{"formula": "H-elimination step cyclo[C(CH₂CH₃)CH₂CH₂CH₂CH₂CH]* → cyclo[C(CH₂CH₃)CH₂CH₂CH₂CHCH]* + H* on an Ru(101̄1) slab", "xc": "optB88-vdW//rev-vdW-DF2", "remark": "the same calculation in rev-vdW-DF2 missed its lab check", "activation barrier from the adsorbed reactant [eV]": 0.11, "energy of the transition state relative to the gas-phase reactant [eV]": -1.43}